Computed values

We ran transition-state theory on PBEsol on isolated Fe(ads) at step B (triangular microfacet) of Ru(0001) (remark: the same calculation in r2SCAN+rVV10 missed its lab check on barriers; the prefactor is assumed, and may be tenfold off) and found that its exchange rate per path for step descent at 25 °C is 0.040 s⁻¹, its exchange rate per path for step descent at 100 °C is 25 s⁻¹, its exchange rate per path for step descent at 250 °C is 37000 s⁻¹ and its exchange rate per path for step descent at 400 °C is 2.2e+06 s⁻¹.
When the isolated Fe adatom on Pt(111) at an A step (square microfacet) is calculated with transition-state theory on RPBE with PBEsol's prefactor (remark: the same calculation in r2SCAN+rVV10 missed its lab check on barriers; the prefactor is assumed, and may be tenfold off), the exchange rate per path for step descent at 25 °C is 4.5e+07 s⁻¹, the exchange rate per path for step descent at 100 °C is 4.3e+08 s⁻¹, the exchange rate per path for step descent at 250 °C is 5.6e+09 s⁻¹ and the exchange rate per path for step descent at 400 °C is 2.3e+10 s⁻¹.
When isolated Al(ads) at step B (triangular microfacet) of Mg(0001) is calculated with transition-state theory on r2SCAN+rVV10 (remark: this method missed its lab check on barriers; the adatom is metastable, as it's lower once it enters or rearranges the surface; the prefactor is assumed, and may be tenfold off; only a scale, as the barrier is under 3 kT), the exchange rate per path for step descent at 25 °C is 1.8e+12 s⁻¹, the exchange rate per path for step descent at 100 °C is 1.9e+12 s⁻¹, the exchange rate per path for step descent at 250 °C is 1.9e+12 s⁻¹ and the exchange rate per path for step descent at 400 °C is 1.9e+12 s⁻¹.
When isolated Sb(ads) at step B (triangular microfacet) of Hf(0001) is calculated with transition-state theory on PBEsol (remark: the same calculation in r2SCAN+rVV10 missed its lab check on barriers; the prefactor is assumed, and may be tenfold off; only a scale, as the barrier is under 3 kT), the exchange rate per path for step descent at 100 °C is 1.1e+11 s⁻¹, the exchange rate per path for step descent at 250 °C is 2.4e+11 s⁻¹ and the exchange rate per path for step descent at 400 °C is 3.7e+11 s⁻¹.
When the isolated In adatom on Cu(111) at an A step (square microfacet) is calculated with transition-state theory on r2SCAN+rVV10 (remark: this method missed its lab check on barriers; the prefactor is assumed, and may be tenfold off), the exchange rate per path for step descent at 25 °C is 120000 s⁻¹, the exchange rate per path for step descent at 100 °C is 2.9e+06 s⁻¹, the exchange rate per path for step descent at 250 °C is 1.1e+08 s⁻¹ and the exchange rate per path for step descent at 400 °C is 8.1e+08 s⁻¹.
When isolated Co(ads) at step B (triangular microfacet) of Ir(111) is calculated with transition-state theory on r2SCAN+rVV10 (remark: this method missed its lab check on barriers; the prefactor is assumed, and may be tenfold off), the exchange rate per path for step descent at 25 °C is 0.17 s⁻¹, the exchange rate per path for step descent at 100 °C is 75 s⁻¹, the exchange rate per path for step descent at 250 °C is 75000 s⁻¹ and the exchange rate per path for step descent at 400 °C is 3.5e+06 s⁻¹.
We ran transition-state theory on RPBE with r2SCAN+rVV10's prefactor on Zn/Zn(0001), single adatom at a B-type step (remark: the same calculation in r2SCAN+rVV10 missed its lab check on barriers; the prefactor is assumed, and may be tenfold off; only a scale, as the barrier is under 3 kT) and found that its exchange rate per path for step descent at 400 °C is 3.8e+10 s⁻¹.
When a single Al adatom at an A step (with a square microfacet), with Ag in every second site of its edge, of Al(111) is calculated with transition-state theory on RPBE with r2SCAN+rVV10's prefactor (remark: the same calculation in r2SCAN+rVV10 missed its lab check on barriers; the adatom is metastable, as it's lower once it enters or rearranges the surface; the added element's arrangement is assumed; the prefactor is assumed, and may be tenfold off; only a scale, as the barrier is under 3 kT), the exchange rate per path for step descent at 25 °C is 9.6e+11 s⁻¹, the exchange rate per path for step descent at 100 °C is 1.2e+12 s⁻¹, the exchange rate per path for step descent at 250 °C is 1.5e+12 s⁻¹ and the exchange rate per path for step descent at 400 °C is 1.8e+12 s⁻¹.
We ran transition-state theory on PBEsol with r2SCAN+rVV10's prefactor on isolated Zn(ads) at step B (triangular microfacet) of Ag(111) (remark: the same calculation in r2SCAN+rVV10 missed its lab check on barriers; the prefactor is assumed, and may be tenfold off) and found that its exchange rate per path for step descent at 25 °C is 8.2e+09 s⁻¹, its exchange rate per path for step descent at 100 °C is 2.4e+10 s⁻¹ and its exchange rate per path for step descent at 250 °C is 7.9e+10 s⁻¹.
When Al/Ta(110), single adatom at a close-packed step is calculated with transition-state theory on RPBE with PBEsol's prefactor (remark: the same calculation in r2SCAN+rVV10 missed its lab check on barriers; the prefactor is assumed, and may be tenfold off), the exchange rate per path for step descent at 25 °C is 58000 s⁻¹, the exchange rate per path for step descent at 100 °C is 2.2e+06 s⁻¹, the exchange rate per path for step descent at 250 °C is 1.4e+08 s⁻¹ and the exchange rate per path for step descent at 400 °C is 1.4e+09 s⁻¹.
When the isolated Hf adatom on Ni(111) at an A step (square microfacet) is calculated with transition-state theory on RPBE (remark: the same calculation in r2SCAN+rVV10 missed its lab check on barriers; the prefactor is assumed, and may be tenfold off; only a scale, as the barrier is under 3 kT), the exchange rate per path for step descent at 400 °C is 1.5e+11 s⁻¹.
We ran transition-state theory on PBEsol with r2SCAN+rVV10's prefactor on Pd/Mo(110), single adatom at a close-packed step (remark: the same calculation in r2SCAN+rVV10 missed its lab check on barriers; the prefactor is assumed, and may be tenfold off) and found that its exchange rate per path for step descent at 25 °C is 2.7e-06 s⁻¹, its exchange rate per path for step descent at 100 °C is 0.0099 s⁻¹, its exchange rate per path for step descent at 250 °C is 110 s⁻¹ and its exchange rate per path for step descent at 400 °C is 20000 s⁻¹.
When the isolated Sb adatom on Rh(111) at an A step (square microfacet) is calculated with transition-state theory on RPBE with PBEsol's prefactor (remark: the same calculation in r2SCAN+rVV10 missed its lab check on barriers; the prefactor is assumed, and may be tenfold off), the exchange rate per path for step descent at 25 °C is 350 s⁻¹, the exchange rate per path for step descent at 100 °C is 32000 s⁻¹, the exchange rate per path for step descent at 250 °C is 5.5e+06 s⁻¹ and the exchange rate per path for step descent at 400 °C is 9.5e+07 s⁻¹.
We ran transition-state theory on RPBE with r2SCAN+rVV10's prefactor on a single Ir adatom at a B step (with a triangular microfacet) of Re(0001) (remark: the same calculation in r2SCAN+rVV10 missed its lab check on barriers; the prefactor is assumed, and may be tenfold off) and found that its exchange rate per path for step descent at 25 °C is 770 s⁻¹, its exchange rate per path for step descent at 100 °C is 63000 s⁻¹, its exchange rate per path for step descent at 250 °C is 9.8e+06 s⁻¹ and its exchange rate per path for step descent at 400 °C is 1.6e+08 s⁻¹.
We ran transition-state theory on RPBE on a single Mo adatom at a B step (with a triangular microfacet) of fcc Co(111) (remark: the same calculation in r2SCAN+rVV10 missed its lab check on barriers; the adatom is metastable, as it's lower once it enters or rearranges the surface; functionals disagree on its spin; the prefactor is assumed, and may be tenfold off) and found that its exchange rate per path for step descent at 25 °C is 7.3e+10 s⁻¹ and its exchange rate per path for step descent at 100 °C is 1.6e+11 s⁻¹.
We ran transition-state theory on PBEsol with r2SCAN+rVV10's prefactor on a single Ir adatom at an A step (with a square microfacet) of Os(0001) (remark: the same calculation in r2SCAN+rVV10 missed its lab check on barriers; the prefactor is assumed, and may be tenfold off) and found that its exchange rate per path for step descent at 25 °C is 4.4e-06 s⁻¹, its exchange rate per path for step descent at 100 °C is 0.017 s⁻¹, its exchange rate per path for step descent at 250 °C is 210 s⁻¹ and its exchange rate per path for step descent at 400 °C is 38000 s⁻¹.